Compound & Space group & Theory & Result \\
\hline
Sc2TiZn6 & P6/mmm & r2SCAN & states at the Fermi level per eV per atom of its element (Sc 3d) 1.10; states at the Fermi level per eV per atom of its element (Ti 3d) 1.18; states at the Fermi level per eV per atom of its element (Zn 3d) 0.015 \\
hexagonal Co1 Sn1 Y1 & P-62m & r2SCAN & states at the Fermi level per eV per atom of its element (Y 4d) 0.43; states at the Fermi level per eV per atom of its element (Co 3d) 0.49; states at the Fermi level per eV per atom of its element (Sn 5s) 0.010; states at the Fermi level per eV per atom of its element (Sn 5p) 0.30 \\
Sr3Pt3In & C2/m & r2SCAN & states at the Fermi level per eV per atom of its element (Sr 4d) 0.26; states at the Fermi level per eV per atom of its element (Pt 5d) 0.18; states at the Fermi level per eV per atom of its element (In 5s) 0.073; states at the Fermi level per eV per atom of its element (In 5p) 0.48 \\
monoclinic La4 N1 S1 Se2 & P2/m & r2SCAN+rVV10 & states at the Fermi level per eV per atom of its element (La 5d) 0.66; states at the Fermi level per eV per atom of its element (La 4f) 0.13; states at the Fermi level per eV per atom of its element (N 2p) 0.055; states at the Fermi level per eV per atom of its element (Se 4p) 0.066; states at the Fermi level per eV per atom of its element (S 3p) 0.056 \\
Cu14ZnAl & Amm2 & r2SCAN & states at the Fermi level per eV per atom of its element (Cu 3d) 0.10; states at the Fermi level per eV per atom of its element (Zn 3d) 0.010; states at the Fermi level per eV per atom of its element (Al 3p) 0.49 \\
Ni4AuSe8 & F-43m & r2SCAN & states at the Fermi level per eV per atom of its element (Ni 3d) 0.68; states at the Fermi level per eV per atom of its element (Au 5d) 0.21; states at the Fermi level per eV per atom of its element (Se 4p) 0.59 \\
tetragonal Ag1 Pt5 Sc4 & P4/mmm & r2SCAN & states at the Fermi level per eV per atom of its element (Sc 3d) 0.39; states at the Fermi level per eV per atom of its element (Pt 5d) 0.15; states at the Fermi level per eV per atom of its element (Ag 4d) 0.021 \\
tetragonal B4 Sc1 & P4/mbm & r2SCAN & states at the Fermi level per eV per atom of its element (Sc 3d) 0.32; states at the Fermi level per eV per atom of its element (B 2p) 0.051 \\
cubic Al12 Ti17 & I-43m & r2SCAN & states at the Fermi level per eV per atom of its element (Ti 3d) 0.63; states at the Fermi level per eV per atom of its element (Al 3p) 0.16 \\
orthorhombic Pd1 Si3 Y2 & Imm2 & r2SCAN & states at the Fermi level per eV per atom of its element (Y 4d) 0.73; states at the Fermi level per eV per atom of its element (Pd 4d) 0.19; states at the Fermi level per eV per atom of its element (Si 3p) 0.26 \\
orthorhombic Fe1 Zn2 Zr1 & Cmcm & r2SCAN & states at the Fermi level per eV per atom of its element (Zr 4d) 1.19; states at the Fermi level per eV per atom of its element (Fe 3d) 0.76; states at the Fermi level per eV per atom of its element (Zn 3d) 0.017 \\
tetragonal Fe1 Ni1 Sc1 Si2 & I-4m2 & r2SCAN & states at the Fermi level per eV per atom of its element (Sc 3d) 0.67; states at the Fermi level per eV per atom of its element (Fe 3d) 1.08; states at the Fermi level per eV per atom of its element (Ni 3d) 0.48; states at the Fermi level per eV per atom of its element (Si 3p) 0.21 \\
orthorhombic Fe5 Pt1 & Cmmm & r2SCAN & states at the Fermi level per eV per atom of its element (Fe 3d) 0.41; states at the Fermi level per eV per atom of its element (Pt 5d) 0.17 \\
monoclinic Au2 Bi2 Ga1 & C2/m & r2SCAN & states at the Fermi level per eV per atom of its element (Au 5d) 0.10; states at the Fermi level per eV per atom of its element (Ga 4s) 0.11; states at the Fermi level per eV per atom of its element (Ga 4p) 0.28; states at the Fermi level per eV per atom of its element (Bi 6s) 0.025; states at the Fermi level per eV per atom of its element (Bi 6p) 0.55 \\
tetragonal Mn2 Nb1 V1 & P4/mmm & r2SCAN & states at the Fermi level per eV per atom of its element (Nb 4d) 0.77; states at the Fermi level per eV per atom of its element (V 3d) 0.40; states at the Fermi level per eV per atom of its element (Mn 3d) 0.60 \\
orthorhombic Ag2 Al1 Pd3 & Cmmm & r2SCAN & states at the Fermi level per eV per atom of its element (Pd 4d) 0.15; states at the Fermi level per eV per atom of its element (Ag 4d) 0.051; states at the Fermi level per eV per atom of its element (Al 3p) 0.33 \\
tetragonal Cu1 Sn2 & I4/mcm & r2SCAN & states at the Fermi level per eV per atom of its element (Cu 3d) 0.10; states at the Fermi level per eV per atom of its element (Sn 5s) 0.11; states at the Fermi level per eV per atom of its element (Sn 5p) 0.35 \\
tetragonal Al1 Ca1 In5 & P4/mmm & r2SCAN & states at the Fermi level per eV per atom of its element (Ca 3d) 0.26; states at the Fermi level per eV per atom of its element (In 5s) 0.10; states at the Fermi level per eV per atom of its element (In 5p) 0.29; states at the Fermi level per eV per atom of its element (Al 3p) 0.15 \\
monoclinic Cu4 La3 Ni2 & C2/m & r2SCAN & states at the Fermi level per eV per atom of its element (La 5d) 1.11; states at the Fermi level per eV per atom of its element (La 4f) 0.10; states at the Fermi level per eV per atom of its element (Ni 3d) 0.44; states at the Fermi level per eV per atom of its element (Cu 3d) 0.090 \\
rhombohedral As3 C1 Sc8 Se4 & R-3m & r2SCAN & states at the Fermi level per eV per atom of its element (Sc 3d) 0.67; states at the Fermi level per eV per atom of its element (C 2p) 0.051; states at the Fermi level per eV per atom of its element (As 4s) 0.004; states at the Fermi level per eV per atom of its element (As 4p) 0.074; states at the Fermi level per eV per atom of its element (Se 4p) 0.070 \\
ScMgIr & P-62m & r2SCAN & states at the Fermi level per eV per atom of its element (Sc 3d) 0.54; states at the Fermi level per eV per atom of its element (Ir 5d) 0.25 \\
rhombohedral Pd1 S6 Ti3 & R-3 & r2SCAN & states at the Fermi level per eV per atom of its element (Pd 4d) 0.46; states at the Fermi level per eV per atom of its element (Ti 3d) 0.38; states at the Fermi level per eV per atom of its element (S 3p) 0.12 \\
tetragonal Ca4 N1 Sb2 & I4/mmm & r2SCAN+rVV10 & states at the Fermi level per eV per atom of its element (Ca 3d) 0.14; states at the Fermi level per eV per atom of its element (Sb 5s) 0.004; states at the Fermi level per eV per atom of its element (Sb 5p) 0.82; states at the Fermi level per eV per atom of its element (N 2p) 0.56 \\
orthorhombic Ge4 Ir1 La2 Ru1 & Amm2 & r2SCAN & states at the Fermi level per eV per atom of its element (La 5d) 0.61; states at the Fermi level per eV per atom of its element (La 4f) 0.083; states at the Fermi level per eV per atom of its element (Ru 4d) 0.93; states at the Fermi level per eV per atom of its element (Ir 5d) 0.47; states at the Fermi level per eV per atom of its element (Ge 4s) 0.029; states at the Fermi level per eV per atom of its element (Ge 4p) 0.32 \\
trigonal Ac1 Ga2 Pd1 Pt2 & P-3m1 & r2SCAN & states at the Fermi level per eV per atom of its element (Ac 6d) 0.44; states at the Fermi level per eV per atom of its element (Ac 5f) 0.080; states at the Fermi level per eV per atom of its element (Pd 4d) 0.18; states at the Fermi level per eV per atom of its element (Pt 5d) 0.16; states at the Fermi level per eV per atom of its element (Ga 4s) 0.046; states at the Fermi level per eV per atom of its element (Ga 4p) 0.39 \\
rhombohedral Co8 Zn1 Zr3 & R3m & r2SCAN & states at the Fermi level per eV per atom of its element (Zr 4d) 0.60; states at the Fermi level per eV per atom of its element (Co 3d) 1.12; states at the Fermi level per eV per atom of its element (Zn 3d) 0.011 \\
tetragonal Pt3 W1 Zn2 & P4/mmm & r2SCAN & states at the Fermi level per eV per atom of its element (W 5d) 0.93; states at the Fermi level per eV per atom of its element (Pt 5d) 0.26; states at the Fermi level per eV per atom of its element (Zn 3d) 0.010 \\
tetragonal Au4 Ge3 La2 Sb1 & P-4m2 & r2SCAN & states at the Fermi level per eV per atom of its element (La 5d) 0.60; states at the Fermi level per eV per atom of its element (La 4f) 0.13; states at the Fermi level per eV per atom of its element (Au 5d) 0.12; states at the Fermi level per eV per atom of its element (Ge 4s) 0.037; states at the Fermi level per eV per atom of its element (Ge 4p) 0.47; states at the Fermi level per eV per atom of its element (Sb 5s) 0.086 \\
CrMnPd14 & P4/mmm & r2SCAN & states at the Fermi level per eV per atom of its element (Cr 3d) 1.60; states at the Fermi level per eV per atom of its element (Mn 3d) 0.093; states at the Fermi level per eV per atom of its element (Pd 4d) 1.13 \\
tetragonal Ga3 Ge1 La2 Rh4 & P-4m2 & r2SCAN & states at the Fermi level per eV per atom of its element (Ge 4p) 0.72 \\
Ag4Ga & Fdd2 & r2SCAN & states at the Fermi level per eV per atom of its element (Ag 4d) 0.043; states at the Fermi level per eV per atom of its element (Ga 4s) 0.083; states at the Fermi level per eV per atom of its element (Ga 4p) 0.50 \\
Fe4CoPd15 & P4/mmm & r2SCAN & states at the Fermi level per eV per atom of its element (Fe 3d) 0.34; states at the Fermi level per eV per atom of its element (Co 3d) 0.81; states at the Fermi level per eV per atom of its element (Pd 4d) 0.49 \\